{"formula": "Ce3InC", "sg": "Pm-3m", "xc": "DFT-r2SCAN", "states at the Fermi level [per eV per atom]": 0.96}
{"formula": "Rh2MnTi", "sg": "P4/mmm", "xc": "DFT-r2SCAN", "states at the Fermi level [per eV per atom]": 0.21}
{"formula": "Hf2FeIr", "sg": "P4/mmm", "xc": "DFT-r2SCAN", "states at the Fermi level [per eV per atom]": 0.44}
{"formula": "CoMgAs", "sg": "Pnma", "xc": "DFT-r2SCAN", "states at the Fermi level [per eV per atom]": 0.46}
{"formula": "Pt4AuIn", "sg": "P21/m", "xc": "DFT-r2SCAN", "states at the Fermi level [per eV per atom]": 0.61}
{"formula": "Ag2CaSiTe4", "sg": "I222", "xc": "r2SCAN+rVV10", "states at the Fermi level [per eV per atom]": 0.031}
{"formula": "Hf4Ti2C3Sb3", "sg": "C2/c", "xc": "DFT-r2SCAN", "states at the Fermi level [per eV per atom]": 0.49}
{"formula": "RuFe2V", "sg": "F-43m", "xc": "DFT-r2SCAN", "states at the Fermi level [per eV per atom]": 0.36}
{"formula": "InRuNb6", "sg": "Pm-3", "xc": "DFT-r2SCAN", "states at the Fermi level [per eV per atom]": 0.72}
{"formula": "Ta2NiAl3", "sg": "R-3m", "xc": "DFT-r2SCAN", "states at the Fermi level [per eV per atom]": 0.47}
{"formula": "Ra2LuIrO6", "sg": "Fm-3m", "xc": "DFT-r2SCAN", "states at the Fermi level [per eV per atom]": 0.30}
{"formula": "Ni14TiSi", "sg": "P4/mmm", "xc": "DFT-r2SCAN", "states at the Fermi level [per eV per atom]": 1.23}